vdW-DF3-opt2 gives a Sb atom occupying a Sn lattice site (site 1 of 4) in ordered Sn0.4Si0.6 (Cm) (1/12 substitution) a density of states within about 0.4 eV of the Fermi level of 0.205 states/eV per atom. HISS gives a (110) film of Ti3RhPt2 (about 8 Å thick ({110} on the underlying tetragonal axes), with Ni for the outermost Pt) a density of states within about 0.2 eV of the Fermi level of 0.680 states/eV per atom. HISS predicts that the Y3Sc2AlN6 (010) surface (C2/m) (film 4.9 angstroms in thickness) has an ionization energy of 3.13 eV. GGA-PBEsol gives a Pb atom occupying a Ti lattice site in Ti3InN (R-3m) (1/21 substitution) a lattice constant a of 5.983 Å, a lattice constant c of 7.244 Å, a mean distance from the doped site to its 2 nearest neighbours of 2.614 Å and a change in volume per atom of 2.771 %. r²SCAN predicts that the SrPd2In (10-10) surface (R-3m) (film 8.0 angstroms in thickness) has a mean distance to the nearest neighbour of 2.755 Å, a distance between the film's outermost nuclei of 6.274 Å and a shortest distance between two atoms of 2.627 Å. vdW-DF-C09 predicts that NiSbO4 (I41md) has a density of states within about 0.4 eV of the Fermi level of 0.307 states/eV per atom, a spin polarisation near the Fermi level of -12.18 % and a largest spin moment on one atom of 0.787 μB. SG4 gives the neutral Al vacancy in Ag5Al4 (I4/mmm) (27-atom supercell, Al-rich conditions) (remark: doubtful: it includes the strain energy of another functional's geometry) a defect formation energy of 0.50 eV. MACE-MPA-0 (machine-learned potential) gives a Re atom occupying a Mn lattice site in Mn4Ir7Ge6 (Im-3m) (1/8 substitution) (remark: not the ground state) a substitution energy of 1.26 eV. optB88-vdW gives Hf6Zn4InPb (I4/mmm) (remark: doubtful: it includes the strain energy of another functional's geometry) an energy of mixing from Hf3Zn2In and Hf3Zn2Pb in the P4/mmm structure of 0.136 meV/atom. HSE12s predicts that the (110) surface of In5As2Sb3 (C2/m) (7.8 Å film) (remark: doubtful: it includes the strain energy of another functional's geometry) has a surface energy of 0.26 J/m2. r²SCAN gives the neutral S vacancy (site 9 of 9) in a sheet of HfSn4S9Se (supercell size: 30 atoms, reference: pure elements) a defect formation energy of 1.97 eV. PET-OMat-S (machine-learned potential) predicts that a neutral Fe-on-Ir antisite defect (next to 2 Fe, 8 Ir and 2 Mo) in MoFeIr6 (P4/mmm) (supercell size: 32 atoms, reference: pure elements) (remark: not the ground state) has a defect formation energy of 0.36 eV.